We ran B2GP-PLYP-D3(BJ)//ωB97X-D3(BJ) on the gas-phase ion-pair formation e⁻ + EtPO3H2 → CH3CHP(O)(OH)2⁺ (rearranged) + H⁻ + e⁻ (parent molecule: ethylphosphonic acid) (remark: not checked against measurements) and found that its thermochemical threshold at 0 K is 9.98 eV.